{"formula": "zirconium silicide (ZrSi₂)", "sg": "P6₂22", "xc": "WC", "density of states within about 0.2 eV of the Fermi level [states/eV per atom]": 0.460}
{"formula": "Lu₃O₄At", "sg": "P4/mmm", "xc": "DFT (r2SCAN)", "volume [Å³/atom]": 17.5}
{"formula": "radium manganese tungsten oxide (RaMnWO₆)", "sg": "P312", "case": "at 6 GPa", "xc": "hybrid DFT (HSE06)", "magnetic moment [μB/atom]": 0.33}
{"formula": "copper vanadium selenide (CuV₂Se₆)", "sg": "C2/m", "xc": "r²SCAN+rVV10", "volume [Å³/atom]": 20.3}
{"formula": "Pd₂AuMg intermetallic", "sg": "P4₂/mmc", "case": "+1.5% uniaxial strain along [110], other dimensions held", "xc": "DFT-PBEsol", "density of states within about 0.4 eV of the Fermi level [states/eV per atom]": 0.305, "energy relative to the unstrained cell [meV/atom]": 2.525, "uniaxial stress, positive in tension [GPa]": 3.506}
{"formula": "lanthanum ruthenium germanide (LaRuGe)", "sg": "P4/nmm", "xc": "DFT-PBEsol", "formation energy [eV/atom]": -0.69}
{"formula": "calcium yttrium cobalt silicide (CaYCo₂Si)", "sg": "Imm2", "xc": "MACE-MPA-0 (machine-learned potential)", "remark": "doubtful: it relaxed to a cell whose proportions differ from the given one's by over 8%", "formation energy [eV/atom]": -0.35}
{"formula": "nickel indium tin sulfide (Ni₃InSnS₂)", "sg": "R3̄m", "case": "+1.5% biaxial strain in the (0001) plane, other dimensions held", "xc": "DFT-PBEsol", "density of states within about 0.2 eV of the Fermi level [states/eV per atom]": 0.519, "energy relative to the unstrained cell [meV/atom]": 4.198, "mean in-plane stress, positive in tension [GPa]": 2.741}